Calculations on Mg at the Si position paired with vanadium at the Si position in 4H-silicon carbide (#186) (in its lowest form at each charge) with DFT-HSE06 (remark: its two charges lie on unlike sites or axes; not checked against measurements) yield a transition level above the valence band top at a hydrostatic volume change of -1.5% (-1/-2) of 2.084 eV, a transition level above the valence band top at a hydrostatic volume change of +1.5% (-1/-2) of 1.980 eV, a transition level above the valence band top at -2% biaxial strain in the (001) plane (-1/-2) of 1.995 eV, a transition level above the valence band top at +2% biaxial strain in the (001) plane (-1/-2) of 1.887 eV, a transition level above the valence band top at -1% strain under uniaxial stress along [100] in the most favourable orientation (-1/-2) of 1.938 eV and a transition level above the valence band top at +1% strain under uniaxial stress along [100] in the most favourable orientation (-1/-2) of 1.968 eV.
Calculations on the (C_O + W_Hf) complex in monoclinic hafnium oxide (#14) (in its lowest form at each charge) with DFT-HSE06 (remark: the supercell may bias an open shell's anisotropy; its two charges lie on unlike sites or axes; not checked against measurements) yield a transition level above the valence band top at a hydrostatic volume change of -1.5% (-1/-2) of 5.049 eV, a transition level above the valence band top at a hydrostatic volume change of +1.5% (-1/-2) of 4.971 eV, a transition level above the valence band top at -2% biaxial strain in the (001) plane (-1/-2) of 5.271 eV, a transition level above the valence band top at +2% biaxial strain in the (001) plane (-1/-2) of 4.782 eV, a transition level above the valence band top at -1% strain under uniaxial stress along [100] (-1/-2) of 5.070 eV and a transition level above the valence band top at +1% strain under uniaxial stress along [100] (-1/-2) of 4.932 eV.
With DFT-HSE06, we obtain for the (S_C + Vac_C) complex in carbon (#227) (in its lowest form at each charge) a transition level above the valence band top at a hydrostatic volume change of -1.5% (-1/-2) of 4.753 eV, a transition level above the valence band top at a hydrostatic volume change of +1.5% (-1/-2) of 4.604 eV, a transition level above the valence band top at -2% biaxial strain in the (001) plane in the most favourable orientation (-1/-2) of 4.707 eV, a transition level above the valence band top at +2% biaxial strain in the (001) plane in the most favourable orientation (-1/-2) of 4.247 eV, a transition level above the valence band top at -1% strain under uniaxial stress along [110] in the most favourable orientation (-1/-2) of 4.713 eV and a transition level above the valence band top at +1% strain under uniaxial stress along [110] in the most favourable orientation (-1/-2) of 4.609 eV.
Calculations on the (Ca_Zr + Nb_Zr) complex in monoclinic zirconia (in its lowest form at each charge) with DFT-HSE06 (remark: the pair may not be bound; the supercell may bias an open shell's anisotropy; not checked against measurements) yield a transition level above the valence band top at a hydrostatic volume change of -1.5% (-2/-3) of 4.991 eV, a transition level above the valence band top at a hydrostatic volume change of +1.5% (-2/-3) of 4.829 eV, a transition level above the valence band top at -2% biaxial strain in the (001) plane (-2/-3) of 5.126 eV, a transition level above the valence band top at +2% biaxial strain in the (001) plane (-2/-3) of 4.737 eV, a transition level above the valence band top at -1% strain under uniaxial stress along [100] (-2/-3) of 4.955 eV and a transition level above the valence band top at +1% strain under uniaxial stress along [100] (-2/-3) of 4.847 eV.
Calculations on the point defect Fe_i in α-alumina (in its lowest form at each charge) with DFT-HSE06 (remark: the spin is unsure; the supercell may bias an open shell's anisotropy; not checked against measurements) yield a transition level above the valence band top at a hydrostatic volume change of -1.5% (+2/+1) of 4.710 eV, a transition level above the valence band top at a hydrostatic volume change of +1.5% (+2/+1) of 4.625 eV, a transition level above the valence band top at -2% biaxial strain in the (001) plane (+2/+1) of 4.791 eV, a transition level above the valence band top at +2% biaxial strain in the (001) plane (+2/+1) of 4.308 eV, a transition level above the valence band top at -1% strain under uniaxial stress along [100] (+2/+1) of 4.692 eV and a transition level above the valence band top at +1% strain under uniaxial stress along [100] (+2/+1) of 4.601 eV.